Simulation summary

magnesium zinc oxide MgZnO2 (space group P3m1, trigonal), -1% biaxial strain in the (0001) plane by PBEsol+D3 -> lowest optical phonon at the zone centre (negative if imaginary) 100.7 cm⁻¹
ε-FeSi (space group P213), -0.8% uniaxial strain along [111] by DFT-PBEsol -> lowest optical phonon at the zone centre (negative if imaginary) 213.5 cm⁻¹
Sb2SeTe2, sheet, -1% biaxial strain in its plane by DFT-PBE -> lowest optical phonon at the zone centre (negative if imaginary) 47.03 cm⁻¹
A7 antimony, +1% biaxial strain in the (0001) plane by DFT-PBE -> lowest optical phonon at the zone centre (negative if imaginary) 94.60 cm⁻¹
intermetallic Fe2PtNi (space group Pmm2, orthorhombic) by EAM (force field) -> lowest optical phonon at the zone centre (negative if imaginary) 71.81 cm⁻¹
cadmium zinc oxide CdZnO2 (space group P3m1, trigonal), +0.5% biaxial strain in the (0001) plane by MACE-MPA-0 (machine-learned potential) -> lowest optical phonon at the zone centre (negative if imaginary) 68.64 cm⁻¹
boron arsenide (BAs) (space group P63/mmc, hexagonal), +1.5% uniaxial strain along [11-20] by vdW-DF -> lowest optical phonon at the zone centre (negative if imaginary) 23.27 cm⁻¹
germanium monosulfide (GeS), isolated sheet, +2% biaxial strain in its plane by rVV10 -> lowest optical phonon at the zone centre (negative if imaginary) 85.69 cm⁻¹